First-principles data

HSE06 hybrid DFT gives a Mo_i center in Si (charge +1, spin 1/2, about C3v symmetry, nucleus: Si with 4 Si at 2.34 to 2.46 Å and 1 Mo at 2.44 Å, 2.44 Å from the atom with the most spin, mean of 3 alike) (remark: sensitive to the k-mesh; the isotropic part lacks core polarization) an isotropic ²⁹Si hyperfine coupling a of 10.3 MHz and an axial ²⁹Si hyperfine coupling b (A∥ = a + 2b) of -1.55 MHz.